Calculated properties

Within PBEsol ΔSCF on r2SCAN+rVV10 geometries, a surface Ru atom (bonded to 6 Al and 4 Ru, and to O and Mo of the adsorbate; 0.1 Å below the adsorbate-free surface's top heavy atom) beside reacted MoO2Cl2 (split into Cl2MoO (on Al and Ru) and O (on Al and Ru)) on RuAl(110) (clean surface) (coverage = 1.00/nm2) (remark: its lab check passed, but had no case like this; other products may be lower) is found to have a core-level Ru 3d5/2 binding-energy shift (relative to the substrate's own line) of 0.79 eV.